First-principles data

DFT-PBEsol predicts that Cu<sub>3</sub>Ag (Pmmn) has a minimum optical phonon frequency ω<sub>min</sub> at the Γ point (imaginary modes negative) of 85.65 cm^-1. PET-OMat-S (machine-learned potential) predicts that ordered MnAl<sub>1.5</sub>Ga<sub>1.5</sub> (Cmm2) has a minimum optical phonon frequency ω<sub>min</sub> at the Γ point (imaginary modes negative) of 96.00 cm^-1. DFT-PBEsol gives RbBaCl<sub>3</sub> (P4/mbm) a minimum optical phonon frequency ω<sub>min</sub> at the Γ point (imaginary modes negative) of -47.58 cm^-1. DFT-PBEsol predicts that Cu<sub>3</sub>IrCd<sub>8</sub> (Pm-3m) has a minimum optical phonon frequency ω<sub>min</sub> at the Γ point (imaginary modes negative) of 66.28 cm^-1.